crystal	symmetry	method	remark	energy relative to the composition-weighted average of Hf$_{2}$ZrN$_{3}$ and Hf$_{2}$ZrC$_{3}$ in their P2/m forms [meV atom⁻¹]
Hf4Zr2C5N	Pm	PW91	doubtful: it includes the strain energy of another functional's geometry	-38.08